compound & symmetry & case & method & remark & result \\
\hline
sellaite (magnesium fluoride) & - & Nb_Mg center & HSE06 & - & highest stable charge q 3 e; lowest stable charge state 0.00 e \\
hexagonal indium nitride & - & Pd_i center & DD-RSH-CAM & a lower state may be missing; a further charge may be stable; this method missed its lab check & highest stable charge q 2 e; lowest stable charge state 0.00 e \\
cubic gallium antimonide & - & Ru_i center & r²SCAN+rVV10 with HSE06 band edges & a lower state may be missing; a charge may not be stable; the guest may have taken a host atom's site & highest stable charge q 2 e \\
Ga7AlAs8 & F-43m & Se_As center, ordered alloy, 16e site, 1 Al + 3 Ga neighbours at a mean 2.45 Å & HSE06 & a further charge may be stable; this method missed its lab check & highest stable charge q 1 e; lowest stable charge state 0.00 e \\
Zn4SeS3 & P-43m & interstitial Pd, an ordered alloy & r²SCAN with HSE06 band edges & a lower state may be missing; a charge may not be stable & highest stable charge q 2 e \\
CaF2 & Fm-3m & Bi on Ca's site & DD-RSH-CAM & a further charge may be stable; the carriers may be the host's own; a charge may not be stable & highest stable charge q 3 e \\
Aurivillius-phase SrBi2Ta2O9 & Cmc21 & C on Bi's site & r²SCAN with HSE06 band edges & a charge may not be stable; a further charge may be stable; this method missed its lab check & highest stable charge q 1 e; lowest stable charge state -1 e \\
Ge4SeS3 & P-1 & P_S center, ordered compound, not a random alloy, Wyckoff site 2i, 3 × Ge at d_avg = 2.44 Å & DD-RSH-CAM & this method missed its lab check & highest stable charge q 0.00 e; lowest stable charge state -1 e \\
tetragonal germania & - & Fe_Ge center & HSE06 & a further charge may be stable; this method missed its lab check & highest stable charge q 1 e; lowest stable charge state -1 e \\
Si2CN4 & Aea2 & Sc on Si's site & r²SCAN with HSE06 band edges & a further charge may be stable; this method missed its lab check & highest stable charge q 0.00 e; lowest stable charge state -1 e \\
stibnite antimony sulfide & Pnma & Si_S center, Wyckoff 4c, CN = 3 (Sb), d_avg = 2.75 Å & HSE06 & a lower state may be missing; a further charge may be stable & highest stable charge q 4 e; lowest stable charge state -2 e \\
Al8SbAs7 & F-43m & P_Al center, ordered alloy, 16e site, 3 As + 1 Sb neighbours at a mean 2.49 Å & DD-RSH-CAM & - & highest stable charge q 2 e; lowest stable charge state 0.00 e \\
Al4Sb3As & P-43m & Ge_As center, ordered alloy & DD-RSH-CAM & this method missed its lab check & highest stable charge q 0.00 e; lowest stable charge state -1 e \\
InAlP2 & P-4m2 & Cl_i center & HSE06 & a lower state may be missing; this method missed its lab check & highest stable charge q 1 e; lowest stable charge state -1 e \\
Al7BN8 & Cm & Ba_Al center, ordered compound, not a random alloy, Wyckoff site 4b, 4 × N at d_avg = 1.90 Å & r²SCAN with HSE06 band edges & a lower state may be missing; this method missed its lab check & highest stable charge q 3 e; lowest stable charge state -1 e \\
rhombohedral perovskite LAO & - & Co_Al center & HSE06 & a charge may not be stable; this method missed its lab check & highest stable charge q 2 e \\